First-principles data

orthorhombic TbNi2Si6 (space group No. 63), element: Ni / r2SCAN / avg. screening shift (Ni 2p3/2) 0.11 eV
rhombohedral Tb3Mg5Ni4H16 (space group No. 146), element: Ni / r2SCAN / avg. screening shift (Ni 2p3/2) 0.03 eV
trigonal YNi2Bi2 (space group No. 164), element: Ni / r2SCAN / avg. screening shift (Ni 2p3/2) -0.15 eV
TbNiAl4Ge2 (space group R-3m), element: Ni / r2SCAN / avg. screening shift (Ni 2p3/2) 0.20 eV
hexagonal BaNiP (space group No. 194), element: Ni / r2SCAN / avg. screening shift (Ni 2p3/2) -0.23 eV